Computed values

## gas-phase dissociative electron attachment e⁻ + WPhF5 → WF5⁻ + Ph
r²SCAN-D4//ωB97X-D3(BJ) results
remark: not checked against measurements
thermochemical threshold at 0 K: 0.51 eV

## wurtzite gallium(III) nitride, substitutional Cu on the Ga site (Cu_{Ga}), charge 0, spin 1, about Cs symmetry
DD-PBE0 on HSE06 geometries results
integrated spin density summed over all Cu sites: 0.81 electrons
integrated spin density summed over all Ga sites: 0.02 electrons
integrated spin density summed over all N sites: 1.17 electrons

## amorphous HfO2 with 6.7×10¹⁴ OH/cm², reaction [C4H9O3P]H* + Hf(OtBu)4 → [C4H9O3P]Hf(OtBu)3* + tBuOH (Hf(OtBu)4 = tetrakis(tert-butoxo)hafnium) at a full inhibitor layer of butylphosphonic acid (bound by BuPO3H2 + OH* → PC4H10O3* + H2O; 3.3 per nm²), less one molecule per cell,, 1.19 nm² cell, gas at 10 Pa
transition-state theory on r²SCAN+rVV10 results
remark: not checked against measurements; one patch of a glass that a learned potential made; with estimated vibrations
log10 of the reactive sticking coefficient at 250 °C: -6.3

## a-InGaZnO (In:Ga:Zn = 1:3:6), Zn atom (bonded to 4 O; 3.60 Å from the defect) at an O vacancy holding one H (charge -1; as H on metal; the missing O was bonded to 1 In, 2 Ga and 1 Zn; nearest metals Ga at 1.7 Å, Ga at 1.7 Å, Zn at 1.9 Å, In at 2.6 Å and Ga at 3.2 Å)
LAK on r²SCAN geometries results
remark: such values missed their lab check; a learned potential made the glass; metals trap two of the electrons, and in HSE06 such forms are almost never as stable as charge +1
zinc-67 quadrupolar coupling C_Q: 49.3 MHz

## gas-phase DEA reaction NbO2Cl + e⁻ → NbO2 + Cl⁻
PBE0-D3(BJ)//ωB97X-D3(BJ) results
remark: not checked against measurements
thermochemical threshold at 0 K: 1.14 eV

## zinc-blende aluminum arsenide in F-43m, vacancy-H pair (V_{As}–H_{i}), in its lowest form at each charge
r2SCAN meta-GGA results
remark: not checked against measurements
relaxation volume in charge state -1 with the Fermi level at the valence band maximum: -17.4 Å3
relaxation volume (charge state -1, electron reservoir at the CBM): -14.3 Å3
minimum dE_f/dε over defect orientations for biaxial tensile strain in the (001) plane, q = -1, EF at the VBM: 86 meV/%
(dE_f/dε_∥)_max over orientations, (001) biaxial strain, tension positive, q = -1, EF = E_VBM: 88 meV/%
strain derivative of the defect formation energy for uniaxial stress along [110] (tensile strain positive), charge state -1, EF at the VBM, minimum over defect orientations: -30 meV/%
maximum strain derivative of the defect formation energy over orientations, uniaxial tension along [110], charge state -1, Fermi level at the VBM: 114 meV/%

## V in Im-3m, (001) top surface, current along [100], single crystal with fully diffuse surfaces
r²SCAN + a Boltzmann size-effect model results
remark: not checked against measurements; the mean free path is too short for Boltzmann transport to be reliable
square-wire resistivity at 295 K and 5 nm linewidth: 37.1 μΩ-cm
square-wire resistivity at 295 K and 10 nm linewidth: 33.1 μΩ-cm
square-wire resistivity at 295 K and 20 nm linewidth: 31.2 μΩ-cm

## gaseous ZrF4(NH3), name: amminetetrafluorozirconium
PBE0-D3(BJ)//ωB97X-D3(BJ) results
remark: not checked against measurements
vertical IP: 12.52 eV
adiabatic IE to a weakly bound cationic complex of fragments: 10.25 eV